Simulation summary

[r2SCAN] AlB₃As₄ (R3m), (11-20) slab, 8.7 Å film: conduction band minimum below the vacuum level = 4.55 eV
[LDA] BaBiS₂F (P4/nmm), (100) slab, 4.2 Å film: conduction band minimum below the vacuum level = 4.58 eV
[LDA] Ga3Al2P2Sb3 (R3m), (11-20) surface, 4.1 Å film: conduction band minimum below the vacuum level = 3.88 eV
[r2SCAN] Zn₂GeTe₄ (I-42m), (101) slab, 16.0 Å film: conduction band minimum below the vacuum level = 4.34 eV
[PBEsol] 2H-YCuO₂ (P6₃/mmc), (11-20) slab, 7.0 Å film: conduction band minimum below the vacuum level = 1.92 eV
[r2SCAN] Pb₂CdSTe₂ (P-3m1), (11-20) slab, 8.7 Å film: conduction band minimum below the vacuum level = 3.76 eV
[WC] CaMnCl₆, neutral antisite Mn on the Cl sublattice in a sheet, 32-atom cell (remark: doubtful: a label or description may not fit the structure that was computed): conduction band minimum below the vacuum level = 6.20 eV
[rVV10] Mg2MnCl6 (C2/m), sheet, 1 layer: conduction band minimum below the vacuum level = 4.65 eV
[LDA] indium(III) telluride (P1), atomically thin sheet, 1 layer: conduction band minimum below the vacuum level = 4.61 eV
[N12-SX] Cs₂MgCl₄ (I4/mmm), (100) slab, 10.1 Å film: conduction band minimum below the vacuum level = 1.14 eV
[LDA] CaBi2O4 (Fdd2), (010) surface, 6.0 Å film: conduction band minimum below the vacuum level = 3.23 eV
[HSE06] TiSnS₃Se (Imm2), (110) slab, 10.1 Å film: conduction band minimum below the vacuum level = 4.83 eV
[MS2] LiSnBr₃ (P2₁/m), (010) slab, 8.6 Å film: conduction band minimum below the vacuum level = 3.06 eV
[r2SCAN+D3(BJ)] Ba2Pt3 (Cmce), (110) surface, 4.9 Å film: conduction band minimum below the vacuum level = 2.63 eV
[HSE06] MgZrO3 (R-3), (0001) surface, 9.4 Å film: conduction band minimum below the vacuum level = 0.90 eV
[LDA] CaCoF₄ (I4₁/a), (001) slab, 8.2 Å film: conduction band minimum below the vacuum level = 4.97 eV